[LAK on r2SCAN geometries] amorphous InGaZnO4 of low density (5.24 g/cm³), Ga atom (neighbours O at 1.82, 1.83 and 1.92 Å; nearest metal Zn at 2.85 Å; 1.75 Å from the defect) with the most spin in its sphere at an O vacancy holding one H (charge 0; as H on metal; the missing O was bonded to 1 In, 1 Ga and 1 Zn; nearest metals In at 1.5 Å, Ga at 1.8 Å, Zn at 2.2 Å, Zn at 3.4 Å and Zn at 3.5 Å) (remark: a learned potential made the glass; this form is never the stable one in HSE06): s-channel spin population in the atom's projector augmented-wave sphere = 0.075 electrons, p-orbital spin population in the atom's PAW sphere = 0.082 electrons, d-projected spin population within the atomic PAW sphere = 0.012 electrons
[HSE06 on r2SCAN geometries] In-Ga-Zn oxide (amorphous, 2:3:1 metal atomic ratio), In atom (neighbours O at 2.13, 2.13, 2.15, 2.15, 2.24 and 2.44 Å; nearest metal Zn at 3.02 Å; 4.35 Å from the defect) at an O vacancy holding one H (charge 0; as H on metal; the missing O was bonded to 1 In, 1 Ga and 1 Zn; nearest metals Ga at 1.9 Å, Zn at 2.0 Å, In at 2.1 Å, In at 3.2 Å and In at 3.2 Å) (remark: a learned potential made the glass; it may ionize in a larger cell; this form is never the stable one in HSE06): s-channel spin population in the atom's projector augmented-wave sphere = 0.007 electrons, p-orbital spin population in the atom's PAW sphere = 0.000 electrons, d-projected spin population within the atomic PAW sphere = 0.001 electrons
[r²SCAN] indium zinc oxide (amorphous, 1 In per 5 Zn), In atom (neighbours O at 2.11, 2.12, 2.12, 2.22 and 2.25 Å; nearest metal Zn at 3.07 Å; 3.85 Å from the defect) at an O vacancy holding one H (charge 0; as H on metal; the missing O was bonded to 1 In and 3 Zn; nearest metals Zn at 1.7 Å, Zn at 2.0 Å, Zn at 2.2 Å, In at 2.7 Å and Zn at 3.2 Å) (remark: a learned potential made the glass): s-channel spin population in the atom's projector augmented-wave sphere = 0.002 electrons, p-orbital spin population in the atom's PAW sphere = 0.003 electrons, d-projected spin population within the atomic PAW sphere = 0.001 electrons
[r²SCAN] gallium zinc oxide (amorphous, 5 Ga per 1 Zn), Ga atom (neighbours O at 1.82, 1.87, 1.94 and 1.97 Å; nearest metal Ga at 2.84 Å; 1.64 Å from the defect) at an O vacancy with one H 2.3 Å away (charge 0; as H on metal; the missing O was bonded to 3 Ga; the metals nearest to the vacant site are Ga at 1.6 Å, Ga at 1.7 Å, Ga at 1.9 Å, Zn at 3.2 Å and Ga at 3.3 Å) (remark: a learned potential made the glass; this form is never the stable one in HSE06): s-channel spin population in the atom's projector augmented-wave sphere = 0.035 electrons, p-orbital spin population in the atom's PAW sphere = 0.035 electrons, d-projected spin population within the atomic PAW sphere = 0.013 electrons